Q: What does r²SCAN ΔSCF on r²SCAN+rVV10 geometries give for a C atom (in C10H8Co; bonded to 2 C and Co, and to 2 Ru of the surface; one of 2 alike) of reacted CoCp2 (split into C10H8Co (on Ru) and 2 × H (on Ru)) on clean RuAl(110) slab (1.00 nm⁻² coverage) (remark: not checked against measurements; other products may be lower)?
A: The ΔBE(C 1s) vs. C bonded to 4 H in gas-phase CH4, after adding the work function Φ of the adsorbate-free surface is -1.70 eV, the initial-state (IS) shift of the C 1s core-electron binding energy from that of C attached to 4 H in gaseous CH4, corrected by adding the adsorbate-free surface's work function is 2.74 eV and the screening contribution ΔE_scr to the C 1s XPS shift from C with 4 H nearest neighbours in CH4 vapour, after adding the surface's pre-adsorption work function is -4.44 eV.